Calculated properties

compound & symmetry & system & method & remark & result \\
\hline
Σ3 (111)[1-10] symmetric tilt grain-boundary diffusion of the substitutional Zn–vacancy pair, vacancy on Ni sites, in CsCl-type NiAl & - & - & GGA-PBEsol & not checked against measurements & E$_{segr}$ vs the same defect in bulk NiAl (<0 = bound) -0.68 eV \\
beta-gallium(III) oxide & - & complex formed by a substitutional Ca impurity at the Ga site and a Ga vacancy defect, on the Ga site with 4 O neighbours at a mean 1.84 Å and the Ga site with 4 O neighbours at a mean 1.84 Å, net spin 3 μB at charge +3 and 4 μB at charge +2 & HISS & it has rearranged away from the named sites; the same atoms are lower as another defect; the spin is unsure; one charge is never the lowest (negative U); this method missed its lab check & (+3/+2) charge transition level above the VBM 1.05 eV; (+3/+2) charge transition level below the CBM 4.34 eV \\
additional Cl atom in a-Ta$_4$N & - & in one cell, at the most stable site, with nearby atoms Ta 2.42, Ta 2.48, Ta 2.48, Ta 2.49, Ta 2.63, N 2.70, Ta 2.74 Å away & r²SCAN & a most stable site has a host atom moved to another place, and a lower one may have been missed; a learned potential made the glass & lowest of the three Cl vibrational frequencies with host atoms fixed 232 cm^-1; median of the three chlorine vibration frequencies in the frozen-host approximation 281 cm^-1; ω$_{max}$ of the three Cl vibrational modes in the frozen-host approximation 360 cm^-1 \\
polar orthorhombic (Pca21) HfO2 with Se on 3.12% of the anion sites & - & stress-free, Hf32O62Se2 cell, lowest unconstrained path found for polarization reversal in 32 formula units & r²SCAN & not checked against measurements; the path passes a structure below both polar states & ferroelectric switching energy barrier 28.9 meV per formula unit \\
AlN in the flat-layer P6_3/mmc-type hexagonal structure (planarity imposed), cation sites 6.25% occupied by Zr and 2.08% vacant for charge neutrality & - & clamped to the wurtzite phase's (0001) plane at -2% biaxial strain, one quasi-random Al44Zr3N48 cell & DFT-LDA & the same calculation in HSE06 missed its lab check & calculated E$_g$ (counting any defect levels) 2.3 eV \\
4H-silicon carbide & - & complex formed by a native C interstitial and an O interstitial defect, net spin 0 μB at charge 0 and 1 μB at charge -1, in a metastable form at charge 0 & HSE & such barriers missed their lab check, and real ones can be far lower & classical barrier for electron capture at charge state 0 (configuration-coordinate diagram) 0.30 eV; activation barrier for capture of an electron at charge 0, Marcus model 0.31 eV; ΔE$_b$ for hole capture, q = -1 (classical, from potential energy curves along the configuration coordinate) 1.34 eV; Marcus hole-capture barrier, q = -1 1.02 eV \\
gaseous S(NEt2)2 & - & name: bis(diethylamido)sulfur & binary-encounter-Bethe (BEB) theory on G0W0 levels//ωB97X-D3(BJ) & this method missed its lab check & peak value of the total electron ionisation cross-section Q$_{ion}$ 32.9 Å² \\
diamond (carbon) & - & complex formed by a substitutional Mg atom and a substitutional S atom, charge -1, spin 1/2, about Cs symmetry & r2SCAN on HSE06 geometries & this charge is never the stable one; probably depends on the cell's size & combined contribution of all carbon atoms to the net spin magnetisation 0.78 electrons; combined contribution of all magnesium atoms to the net spin magnetisation 0.00 electrons; combined contribution of all sulfur atoms to the net spin magnetisation 0.21 electrons \\
extra antimony atom in sp² amorphous BN & - & charge -1, mean over cells' lowest sites & r²SCAN & this method missed its lab check; the glass is a bond-switching model; the guest binds to a flaw of the glass in some cells; an electronic state is unsure & nearest-neighbor distance of Sb 2.17 angstrom \\
Ge–O scission by HF$_2$⁻(aq) in the Ge(OH)F$_2$-OSiH$_3$ cluster representing the oxide of SiGe & - & 3 further explicit waters, etchant at 1 mol/L, associative path & r2SCAN-D4/SMD//B3LYP-D4 & this method missed its lab check & G$_{rel}$ of the reactant complex (RC) at 25 °C, with the infinitely separated reactants set to zero 11.0 kJ mol⁻¹; relative free energy ΔG of the adduct IM1 at 25 °C (separated reactants taken as zero) -43.2 kJ mol⁻¹; ΔG(TS2, Ge–F formation + H transfer) vs. separated reactants at 25 °C -25.6 kJ mol⁻¹; free energy of intermediate 2 (an adduct) with respect to the isolated reactants at 25 °C -56.2 kJ mol⁻¹; Gibbs energy of the third reaction intermediate (adduct) minus the summed Gibbs energies of the individual reactants at 25 °C -61.5 kJ mol⁻¹; ΔG‡ of TS4 (Ge–O bond scission) measured from the separated reactants at 25 °C -28.2 kJ mol⁻¹ \\
Zr–O bond cleavage in Zr(OH)$_3$-OZr(OH)$_3$ (a cluster model of ZrO$_2$) by F⁻ in aqueous solution & - & no further explicit waters, etchant at 1 mol/L, a path on which the metal first binds the new group & ωB97M-V/C-PCM//B3LYP-D4 & this method missed its lab check; includes the metal's uptake of water; the metal may hold too few waters; with so few waters the separated reactants lie too high, so the etchant seems too reactive; forms with a further bridge, which can be much lower, were left out & G$_{rel}$ of the reactant complex (RC) at 25 °C, with the infinitely separated reactants set to zero -58.6 kJ mol⁻¹; first transition-state free energy referenced to the reactants at infinite separation (zirconium–fluorine bond formation, 25 °C) -37.0 kJ mol⁻¹; Gibbs free energy change from the separated reactants to the bond-intact intermediate bearing a new non-water ligand on the metal center at 25 °C -122.9 kJ mol⁻¹; ΔG(isolated reactants → transition state 2) for cleavage of the Zr–O bond at 25 °C -14.7 kJ mol⁻¹; G(product complex) − G(separated reactants) at 25 °C -0.1 kJ mol⁻¹ \\
wurtzite AlN & P63mc & W on Al's site, charge 0, spin 3/2, about Cs symmetry, nucleus: Al with 4 N at 1.87 to 1.90 Å, 3.1 Å from the atom with the most spin, mean of 2 alike & HSE & the ground state is unsure & aluminum-27 nuclear quadrupole coupling eQV_zz/h 3.60 MHz; quadrupolar asymmetry parameter η$_Q$ 0.82; atomic spin population (Voronoi partitioning) 0.010 electrons; PAW-sphere s spin population of the atom 0.003 electrons; atomic p spin population ρ$_p$ (PAW sphere) 0.003 electrons; integrated d spin density inside the atomic PAW sphere 0.002 electrons \\